HSEsol run on V4Pd (Fmmm) finished: calculated energy gap = 0.00 eV
optB86b-vdW run on τ-manganese aluminum finished: calculated energy gap = 0.00 eV
HSE06 hybrid DFT run on chromium dibromide (CrBr2) (P4_2/mnm) finished: calculated energy gap = 2.85 eV
HSE06 hybrid DFT run on YSc3Al4 (Im-3m) finished: calculated energy gap = 0.00 eV
HSE06 hybrid DFT run on BaTlSb (P63mc), (10-10) surface, 12.6 Å film finished: calculated energy gap = 0.63 eV
DFT-LDA run on Mg2ScSn3, (100) slab, about 9 Å thick ({110} on the underlying tetragonal axes), with Cd for the outermost Mg finished: calculated energy gap = 0.00 eV
r2SCAN meta-GGA run on AuAg2 (Immm) finished: calculated energy gap = 0.00 eV
PBEsol+D3(BJ) run on SrCuSn2, (001) slab, about 9 Å thick, with Pb for the outermost Sn finished: calculated energy gap = 0.00 eV